Computed values

| Formula | Space group | Theory | v_L (polycrystal) [km/s] | Isotropic aggregate V_S [km/s] | Elastic Debye temperature θ_D [K] |
|---|---|---|---|---|---|
| Al4NbTaHf6 | C2/m, no. 12 | PBEsol | 4.456 | 2.411 | 302.4 |